The point defect N(C) (site 4 of 8) in Nb3Si5C8 in P3m1, no. 156 (N doping level: 12.5%) was studied in PBEsol, where its N(E) within ~0.4 eV of EF equals 0.419 states/eV per atom.
Within LDA, Cu3Co3S8 in R-3m, no. 166 is found to have a N(E) within ~0.4 eV of EF of 0.640 states/eV per atom.
Within LDA, Sn3TiS6Te2 in P3m1, no. 156 (remark: doubtful) is found to have a N(E) within ~0.4 eV of EF of 0.308 states/eV per atom.
Within LDA, the neutral point defect V(Mo) in MoTiS2Se2 in P3m1, no. 156 (24-site supercell) (remark: doubtful: the cell, or its vacuum, may be too small for this result) is found to have a N(E) within ~0.4 eV of EF of 0.477 states/eV per atom.